The iron interstitial (Fe_i) in zinc-blende gallium arsenide (charge-neutral, N↑ − N↓ = 2) was studied in DFT (r2SCAN), where its distance from Fe to Ga (the 4 nearest Ga) equals 2.50 Å, its stretching force constant between Fe and Ga (the 4 nearest Ga) equals 2.7 eV/Å², its distance from Fe to As (the 6 nearest As) equals 2.86 Å and its stretching force constant between Fe and As (the 6 nearest As) equals 0.9 eV/Å².